Computed values

We ran r2SCAN+rVV10 on the band of the torsion of OH bonded to Mo (mixed with the motion of the slab's own bonds; one mode per cell) at the reacting site after the step O-MoCl4* + H2O → O-MoCl3(OH)* + HCl (earlier: MoCl5 binds at O-H and loses Cl as HCl) on Q³ α-cristobalite SiO2(101) surface (4.9 SiOH nm⁻²) (computational cell 1.6 nm² in area) (remark: not checked against measurements; the product may have lower forms; less sure, as it couples to atoms that were held) and found that its IR band intensity per simulation cell (electric field along the surface normal) is 61 km/mol.